Computed values

Ruddlesden-Popper Sr4Ti3O10 with 1 Ca for Sr in 2 formula units (stress-free, space group P1, the ideal Ruddlesden-Popper cell's axes a ≤ b) was studied in PBEsol on r2SCAN+rVV10 geometries (remark: not checked against measurements), where its mean Born effective charge of Sr along a equals 2.47 e, its mean Born effective charge of Sr along b equals 2.47 e, its mean Born effective charge of Sr along c equals 2.61 e, its mean Born effective charge of Ca along a equals 2.33 e, its mean Born effective charge of Ca along b equals 2.40 e and its mean Born effective charge of Ca along c equals 2.99 e.
Within PBEsol on r2SCAN+rVV10 geometries, Ba-substituted perovskite SrTiO3 (4 Ba on Sr sites per 8 formula units) (one quasi-random cell, (111) film at 0% biaxial strain, space group Cc, pseudocubic axes a ≤ b ≤ c) (remark: not checked against measurements; for one orientation of the dopants) is found to have a mean Born effective charge of Sr along a of 2.58 e, a mean Born effective charge of Sr along b of 2.59 e, a mean Born effective charge of Sr along c of 2.59 e, a mean Born effective charge of Ba along a of 2.77 e, a mean Born effective charge of Ba along b of 2.77 e and a mean Born effective charge of Ba along c of 2.77 e.
perovskite SrHfO3 with 1 Zn and 2 Ta both substituting for Hf per 8 formula units (most stable configuration found, fully relaxed, P-1 symmetry, pseudocubic a ≤ b ≤ c) was studied in PBEsol on r2SCAN+rVV10 geometries (remark: not checked against measurements), where its mean Born effective charge of Sr along a equals 2.54 e, its mean Born effective charge of Sr along b equals 2.51 e, its mean Born effective charge of Sr along c equals 2.55 e, its mean Born effective charge of Zn along a equals 2.65 e, its mean Born effective charge of Zn along b equals 2.85 e and its mean Born effective charge of Zn along c equals 2.84 e.
perovskite SrHfO3 with Sr partly replaced by 1 La and 1 K in 8 formula units (lowest-energy configuration found, zero stress, space group Pm, pseudocubic axes with a ≤ b ≤ c) was studied in PBEsol on r2SCAN+rVV10 geometries (remark: not checked against measurements), where its mean Born effective charge of Sr along a equals 2.48 e, its mean Born effective charge of Sr along b equals 2.48 e, its mean Born effective charge of Sr along c equals 2.59 e, its mean Born effective charge of La along a equals 3.99 e, its mean Born effective charge of La along b equals 4.23 e and its mean Born effective charge of La along c equals 3.86 e.